DFT results

Bi3O4At (space group P4/mmm) / MGGAC / hole effective mass (harmonic mean over directions) 0.569 mₑ / optical transition energy (median) 5.795 eV
scandium yttrium gallium nitride (Sc3Y2Ga2N7) (space group R3m), +2.4% (0001) biaxial strain / r²SCAN / hole effective mass (harmonic mean over directions) 0.539 mₑ / strain-induced change in total energy 17.87 meV atom⁻¹ / average in-plane stress (σxx + σyy)/2 (tensile > 0) 9.951 GPa